DFT results

According to r²SCAN-D4//ωB97X-D3(BJ), the gas-phase reaction e + PH → H⁺ + P + 2e (remark: not checked against measurements) has a reaction threshold energy from thermochemistry at 0 K of 16.71 eV.
According to harmonic transition-state theory on optB88-vdW//rev-vdW-DF2, the reaction Mo((CH3)3CN)2(NH2)* → Mo((CH3)3CNH)((CH3)3CN)(NH)* on Mo/N-terminated β-Mo2N(001) (remark: the same calculation in rev-vdW-DF2 missed its lab check on barriers; the program warned about an electronic state) has a log10 of the forward rate constant in s⁻¹ at 200 °C of 0.4, a log10 of the forward rate constant in s⁻¹ at 300 °C of 2.7, a log10 of the forward rate constant in s⁻¹ at 400 °C of 4.4 and a 300 °C reverse rate constant, log10(k/s⁻¹) of 4.0.
At the r²SCAN on HSE06 geometries level, the Coᵢ defect in wurtzite GaN in P6₃mc (charge +1, spin 1, about C3v symmetry, nucleus: Ga with 4 N at 1.94 to 1.97 Å, 3.98 Å from the atom with the most spin, mean of 3 alike) shows a ⁶⁹Ga quadrupolar coupling constant CQ of 8.04 MHz and a spin density integrated over the atom's Voronoi cell of 0.006 electrons.
At the PBE0-D3(BJ)//ωB97X-D3(BJ) level, the splitting of a free SO₂ molecule into neutral SO and O fragments (remark: not checked against measurements) shows a D_0 of 5.31 eV.
At the r²SCAN ΔSCF on r²SCAN+rVV10 geometries level, a C atom (in C9H15Pt; bonded to 3 H and Pt; one of 3 alike) of the adsorbed product of the step Pt(MeCp)Me3 → C9H15Pt* + H* (Pt(MeCp)Me3 dissociates at a C-H bond of the ring's methyl) on Ru(0001) slab with an ordered (2×2) overlayer of O adatoms in threefold hcp positions (¼ monolayer) (coverage 0.99 × 10¹⁴ cm⁻²) (remark: its lab check passed, but had no case like this; the product may have lower forms; a charge-transfer final state, so the main line may lie higher) shows a C 1s binding energy (referenced to the Fermi level, calibrated to one measured line) of 284.03 eV.
At the optB88-vdW//rev-vdW-DF2 level, the surface reaction CHCHC(CHC)CHCH* + O* ⟶ CHCHC(CHC)CHC* + OH* on the Ni(111) slab (remark: the same calculation in rev-vdW-DF2 missed its lab check) shows an ETS − EIS, with the reactants adsorbed separately as the initial state of 1.40 eV.
At the rev-vdW-DF2 level, Mo(CO)2 adsorbed on Mo(110) precovered with 11.4 O per nm² (1.75 nm² cell) (remark: the layer has a lower arrangement that the search missed) shows a shortest Mo(adsorbate)–Mo(surface) bond length of 2.57 Å, a d_min(C–Mo), adsorbate C to surface Mo of 2.55 Å, a d_min(O–Mo), adsorbate O to surface Mo of 2.35 Å, a maximum Mo–C bond distance in the adsorbate of 2.02 Å and a maximum C–O bond distance in the adsorbate of 1.22 Å.
At the transition-state theory with Eckart tunneling on PBE0-D3(BJ)//ωB97X-D3(BJ) level, the gas-phase protolysis CoCp(CO)2 + N2H4 → Co(NH2NH)(CO)2 + CpH (remark: the same calculation in ωB97M-V missed its lab check on rates) shows a log10(k∞/cm³ molecule⁻¹ s⁻¹) at 100 °C of -33.1, a log10(k∞/cm³ molecule⁻¹ s⁻¹) at 200 °C of -29.3, a log10(k∞/cm³ molecule⁻¹ s⁻¹) at 300 °C of -26.7 and a log10(k∞/cm³ molecule⁻¹ s⁻¹) at 400 °C of -24.9.
At the LAK on r²SCAN geometries level, a Zn atom (bonded to 4 O; 3.09 Å from the defect) at an O vacancy holding one H (charge -1; as H on metal; the missing O was bonded to 1 In, 1 Ga and 1 Zn; nearest metals Ga at 1.6 Å, In at 2.2 Å, Zn at 2.9 Å, In at 3.3 Å and In at 3.5 Å) in In-Ga-Zn oxide (amorphous, 5:1:6 metal atomic ratio) (remark: such values missed their lab check; a learned potential made the glass; it may ionize in a larger cell; metals trap two of the electrons, and in HSE06 such forms are almost never as stable as charge +1) shows a ⁶⁷Zn quadrupole coupling constant (C_Q) of -17.8 MHz.
At the PBEsol ΔSCF on r²SCAN+rVV10 geometries level, a surface Ir atom (bonded to 9 Ir, and to Cl and Zr of the adsorbate; 0.1 Å above the adsorbate-free surface's top heavy atom) beside intact adsorbed ZrCl4 on bare Ir(111) slab (coverage 0.98 × 10¹⁴ cm⁻²) (remark: its lab check passed, but had no case like this) shows an Ir 4f7/2 binding energy (referenced to the Fermi level, calibrated to one measured line) of 60.54 eV and a ΔEB(Ir 4f7/2) relative to the substrate line of -0.27 eV.
According to HISS, oxygen vacancy near the SiO₂/GaN(11̄00) interface (d = 4.3 Å from interface 2 into a-SiO₂, local coordination 2 × Si) (remark: one site in one model; a metastable level in HSE06; the same calculation in HSE06 missed its lab check) has an Et − Ev (+1/0), GaN of 2.20 eV.
At the HSE06 + transition-state theory with a kT/h prefactor level, a near-interfacial In DB backed by one O and two P in the Al₂O₃/InP(001) heterostructure (In-terminated substrate) (0.4 Å into the InP from interface 2, the lower cation-terminated (001) face of InP against Al2O3, total charge 0, reaction: In• + H2O → In-OH + H) (remark: one path at one site in one model; the released atom ends up bonded, not free; the products have a lower arrangement; not checked against measurements) shows a log10 of the backward rate constant in s⁻¹, including ZPE correction, at 125 °C of 8.3 and a log10 of the backward rate constant in s⁻¹, including ZPE correction, at 400 °C of 10.4.
According to HISS, oxygen vacancy in amorphous indium–zinc oxide (In:Zn atomic ratio 5:1) (averaged over samples, EF at the CBM, relative to ½O₂) (remark: a learned potential made the glass; not checked against measurements) has a defect formation energy at the lowest-energy site, q = +2 of 1.93 eV and a defect formation energy at the lowest-energy site, q = 0 of 2.59 eV.
At the HSE06-D3(BJ)//r²SCAN+rVV10 level, the etch step (*O)2Si(OH)2 + HI(g) → (*O)2SiI(OH) + H2O(g) (HI replacing OH) on hydroxylated α-quartz SiO₂(0001) surface with a geminal silanol density of 9.7 OH/nm² (surface unit cell of 1.44 nm²) (remark: not checked against measurements) shows an adsorption energy of the unreacted molecule (negative = exothermic) of -0.28 eV, a reaction energy at infinite separation of both reactants and products of 0.56 eV, an E(adsorbed products) − E(separated reactants) of 0.02 eV and a desorption energy of the product molecule of 0.54 eV.
According to HSE, a nearest-neighbor Nᵢ–F_O pair in m-HfO₂ (charge +1, spin 1/2, on the O site with 3 Hf at a mean 2.08 Å, about C1 symmetry, nucleus: Hf with 7 O at 2.04 to 2.31 Å and 1 N at 2.78 Å, 2.78 Å from the atom with the most spin) (remark: this charge is never the stable one; the isotropic part lacks core polarization) has a smallest-magnitude principal value of the ¹⁷⁷Hf hyperfine tensor of -2.29 MHz, a principal component of A(¹⁷⁷Hf) with the second-largest magnitude of -3.67 MHz and a principal component of A(¹⁷⁷Hf) with the largest absolute value of -4.64 MHz.
At the TASK level, L21 AgAuZn₂ (remark: not checked against measurements) shows a spin-summed Fermi surface area of 35.6 Å⁻², an average carrier speed at the Fermi level of 16.0 ×10⁵ m/s and a g(EF), electronic density of states per atom at the Fermi level of 0.216 states/(eV atom).